Simulation summary

crystal & space group & system & method & remark & result \\
\hline
Ti5NiGa4 & P4/mmm & - & DFT (PBEsol) & - & near-Fermi-level density of states (DOS, window half-width ≈ 0.2 eV) 0.771 states/eV per atom \\
tetragonal BaMg$_{2}$AgSi & I4mm, #107 & - & vdW-DF2 & - & near-Fermi-level density of states (DOS, window half-width ≈ 0.2 eV) 0.448 states/eV per atom \\
cubic ScPtPdIn & F$\bar{4}$3m, #216 & (110) slab, 9.2 Å film & DFT (r2SCAN) & doubtful & near-Fermi-level density of states (DOS, window half-width ≈ 0.2 eV) 0.465 states/eV per atom \\
tetragonal Co$_{3}$CuAl$_{2}$ & P4mm, #99 & (110) slab, 3.9 Å film & hybrid DFT (HSE06) & - & near-Fermi-level density of states (DOS, window half-width ≈ 0.2 eV) 0.201 states/eV per atom; largest atomic spin magnetic moment 1.927 Bohr magnetons \\
tetragonal W$_{5}$As$_{4}$ & I4/m, #87 & (110) slab, 20.3 Å film & optPBE-vdW & - & near-Fermi-level density of states (DOS, window half-width ≈ 0.2 eV) 0.474 states/eV per atom \\
tetragonal NbMo$_{4}$Cr & P4/mmm, #123 & (101) slab, 11.8 Å film & hybrid DFT (HSE06) & - & near-Fermi-level density of states (DOS, window half-width ≈ 0.2 eV) 0.567 states/eV per atom \\
rhombohedral Ti$_{2}$Mo$_{3}$ & R$\bar{3}$m, #166 & (11$\bar{2}$0) slab, 6.6 Å film & DFT (r2SCAN) & - & near-Fermi-level density of states (DOS, window half-width ≈ 0.2 eV) 1.078 states/eV per atom \\
orthorhombic SrMg$_{2}$Ag & Cmcm, #63 & (001) slab, 4.2 Å film & DFT (r2SCAN) & - & near-Fermi-level density of states (DOS, window half-width ≈ 0.2 eV) 0.641 states/eV per atom \\